| formula | system | functional | remark | Hf 4f7/2 binding energy (referenced to the vacuum level of the adsorbate-free surface, calibrated to one measured line) [eV] |
|---|---|---|---|---|
| hydroxylated monoclinic HfO2(-111), with 2.3 terminal OH, 2.3 bridging OH and 2.3 H2O per nm² | surface Hf atom (bonded to 6 O, and to N of the adsorbate; 1.9 Å below the adsorbate-free surface's top heavy atom) beside reacted Sn(NMe2)4 (turned into C8H25N4Sn (with H from the slab, on Hf and O)), coverage 0.76 per nm² | PBEsol ΔSCF on r2SCAN+rVV10 geometries | its lab check passed, but had no case like this; its calibration, in a metal, may not carry over; other products may be lower; less sure for a transition metal in a compound | 20.54 |